LDA run on Zr6CO2 [P-31m], (10-10) surface, 14.6 Å film finished: electronic density of states near the Fermi level (within about 0.2 eV) = 0.862 states/eV per atom